Formula  Symmetry  Case  Theory  Remark  Result
ZrO$_2$ in the tetragonal P42/nmc phase with 12.5% lanthanum and 12.5% tantalum substitution on the cation sublattice  -  stress-free, Zr$_{24}$La$_4$Ta$_4$O$_{64}$ SQS supercell, one configuration  DFT-r2SCAN  the same calculation in r2SCAN+rVV10 missed its lab check; the polar phase is strongly distorted  energy relative to the polar Pca21 phase -27.2 meV per formula unit
EtOH adsorbed on Ru(0001), with a quarter layer of O in hcp hollows (2×2)  -  adsorbed without dissociation, 0.99/nm²  vdW-DF2  not checked against measurements  adsorption energy (negative if bound) -0.86 eV
monoclinic HfO2  P21/c  interstitial Rh, net spin 1 μB at charge +2 and 0 μB at charge +1  DD-r2SCAN  the host also self-traps holes; such values missed their lab check  emission width at 0 K (hole capture at charge +1) 0.48 eV
non-crystalline In–Ga–Zn oxide with [In]:[Ga]:[Zn] = 4:2:3  -  Ga atom (neighbours O at 1.81, 1.84, 1.86 and 1.86 Å; nearest metal In at 3.04 Å), non-defective cell, melt-quench realization 2  HSE06 ΔSCF on r2SCAN geometries  not checked against measurements; a learned potential made the glass  core-level Ga 2p binding-energy shift (relative to its element's mean in the defect-free film) 0.05 eV
product complex of the gas-phase oxygen transfer CoCp(CO) + N2O → CoOCp(CO) + N2  -  S = 1  PW6B95-D3(BJ)//ωB97X-D3(BJ)  not checked against measurements  enthalpy at 298 K relative to the separated reactants -111.5 kJ/mol
Si$_2$H$_6$* → SiH$_3$SiH$_2$* + H* on Mo(110) precovered with 5.3 Cl/nm²  -  surface cell area 1.12 nm²  RPBE//rev-vdW-DF2  the top lies below the separated reactants or products  energy of the transition state relative to the gas-phase reactant -1.20 eV
alpha-alumina  R$\bar{3}$c  Si$_{\mathrm{Al}}$-O$_{\mathrm{i}}$ pair, minimum-energy configuration at every charge state  DFT-HSE06  not checked against measurements  change in formation energy at a hydrostatic volume change of -1.5% (charge -1, Fermi level at the valence band top) 177 meV; change in formation energy at a hydrostatic volume change of +1.5% (charge -1, Fermi level at the valence band top) -180 meV; change in formation energy at -2% biaxial strain in the (001) plane (charge -1, Fermi level at the valence band top) 489 meV; change in formation energy at +2% biaxial strain in the (001) plane (charge -1, Fermi level at the valence band top) -698 meV; change in formation energy at -1% strain under uniaxial stress along [100] in the most favourable orientation (charge -1, Fermi level at the valence band top) 53 meV; change in formation energy at +1% strain under uniaxial stress along [100] in the most favourable orientation (charge -1, Fermi level at the valence band top) -146 meV
In substituting for one Sc atom at a depth of 0.2 Å in Al/Sc-terminated Al$_3$Sc(111)  -  In displaced from the lattice site after relaxation  BEEF-vdW on rescaled rev-vdW-DF2 geometries  the same calculation in rev-vdW-DF2 missed its lab check on pure metals  substitution energy (In taken from gaseous InH3 minus 3/2 H2, Sc returned to solid Sc) -0.57 eV; segregation energy (from the like site 4.9 Å deep, negative if this site is favored) -2.08 eV
Pb_In defect in a free-standing InSe monolayer  -  -  rev-vdW-DF2  not checked against measurements  formation energy when neutral (from fcc Pb and solid In) 1.19 eV
CH3C adsorbed on Rh(111)  -  -  RPBE//rev-vdW-DF2  the same calculation in rev-vdW-DF2 missed its lab check  formation energy (against CH4(g) and H2(g)) 1.55 eV
aqueous conversion of [Co(C2H8N2)(OH)(H2O)2]⁺ (trigonal bipyramidal, quartet, ligand bound by 2 amine N) to [Co(C2H8N2)(OH)(H2O)]⁺ (tetrahedral, quartet, ligand bound by 2 amine N)  -  balanced by liquid water; ligand, in any protonation state: ethylenediamine  PBE0-D3(BJ)/SMD//B3LYP-D4 with no outer waters  not checked against measurements  standard Gibbs energy change at 25 °C -1.9 kJ/mol
SiH$_2$I$_2$* → SiHI$_2$* + H* step on ruthenium/silicon-terminated CsCl-type RuSi(110)  -  -  RPBE//rev-vdW-DF2  the barrier may be too low, as DFT didn't follow the whole path; it probably has a faster way to split; the saddle is mainly another motion than the bond's breaking  activation barrier from the adsorbed reactant 0.31 eV; energy of the transition state relative to the gas-phase reactant -0.49 eV
MeOH adsorbed on fluorinated wurtzite ZnO(10-10), with 11.9 F per nm²  -  adsorbed without dissociation, 0.75/nm²  rev-vdW-DF2//r2SCAN+rVV10  not checked against measurements; the surface is metastable, as it has a lower form  adsorption energy (negative if bound) -0.87 eV
InGaZnO4 (R3m) with Se on 6.25% of the O sites (3.1×10²¹ cm⁻³)  -  crystal with Ga and Zn in separate layers, periodic array of neutral dopants, site beside 1 Ga and 3 Zn, at the undoped r2SCAN lattice, site symmetry 3m, no spin-orbit coupling  LAK on r2SCAN geometries  not checked against measurements; another form is close in energy, and other methods may prefer it  number of free carriers per dopant in the host's bands 0.00
titanium trialuminide (TiAl$_3$)  I4/mmm  Ru$_{\mathrm{Al}}$, most stable of the symmetry-inequivalent sites  PBEsol on r2SCAN geometries  not checked against measurements  solution energy (against bulk Ru and bulk Al) 0.44 eV
PH$_3$* → PH$_2$* + H* on Al/Ir-terminated IrAl(110)  -  -  rev-vdW-DF2  -  P-H distance in the transition state (breaking bond) 1.50 Å; magnitude of the transition state's imaginary frequency (rigid slab) 147 cm-1; net Bader charge on the adsorbate in the transition state 0.16 e; zero-point correction to the forward barrier -0.06 eV